DFT results

DFT-r2SCAN predicts that an O atom (neighbours Ga at 1.82 Å (which has 4 O), Zn at 1.92 Å (4 O), Zn at 2.01 Å (4 O); 3.04 Å from the defect) at an O vacancy holding two H (charge 0; as two H on metals; the missing O was bonded to 1 Ga and 3 Zn; nearest metals Zn at 1.7 Å, Zn at 1.9 Å, Zn at 2.5 Å, Ga at 3.1 Å and In at 3.4 Å) in InGaZnO4 in the amorphous state (remark: not checked against measurements; a learned potential made the glass; with the core hole its sign may differ) has an initial-state contribution to the O 1s binding energy shift from the average over O atoms in the defect-free film of -0.46 eV and a change in the atom's initial-state O 1s binding energy on introducing the defect of -0.63 eV.